DFT results

We ran scalar-relativistic r2SCAN on an isolated neutral As–Te atom pair (lowest-lying state found, rV(r)/(Z_1Z_2) in atomic units) (remark: not checked against measurements) and found that its interatomic screening function at 1.4 Å separation is 0.00203, its interatomic screening function at 1.5 Å separation is 0.00138, its interatomic screening function at 1.6 Å separation is 0.000893, its interatomic screening function at 1.8 Å separation is 0.000250, its interatomic screening function at 2 Å separation is -8.9e-05 and its interatomic screening function at 2.2 Å separation is -0.000242.
When an isolated pair of neutral Fe and Xe atoms (lowest electronic state found, the interaction energy over the bare nuclei's repulsion) is calculated with scalar-relativistic r2SCAN (remark: not checked against measurements), the interatomic screening function at 1.3 Å separation is 0.00298, the interatomic screening function at 1.4 Å separation is 0.00213, the interatomic screening function at 1.5 Å separation is 0.00153, the interatomic screening function at 1.6 Å separation is 0.00110, the interatomic screening function at 1.8 Å separation is 0.000575 and the interatomic screening function at 2 Å separation is 0.000296.
We ran scalar-relativistic r2SCAN on an isolated pair of neutral Na and Si atoms (lowest electronic state found, the interaction energy over the bare nuclei's repulsion) (remark: not checked against measurements) and found that its interatomic screening function at 0.8 Å separation is 0.0341, its interatomic screening function at 0.9 Å separation is 0.0238, its interatomic screening function at 1 Å separation is 0.0171, its interatomic screening function at 1.1 Å separation is 0.0128, its interatomic screening function at 1.2 Å separation is 0.00980 and its interatomic screening function at 1.3 Å separation is 0.00766.
When an isolated neutral Zr–Os atom pair (lowest-lying state found, rV(r)/(Z_1Z_2) in atomic units) is calculated with scalar-relativistic r2SCAN (remark: not checked against measurements; r2SCAN's free Zr atom has a configuration that isn't the lowest in CCSD(T); lacks spin-orbit coupling, which matters here), the interatomic screening function at 1.1 Å separation is 0.00332, the interatomic screening function at 1.2 Å separation is 0.00214, the interatomic screening function at 1.3 Å separation is 0.00132, the interatomic screening function at 1.4 Å separation is 0.000753, the interatomic screening function at 1.5 Å separation is 0.000367 and the interatomic screening function at 1.6 Å separation is 0.000108.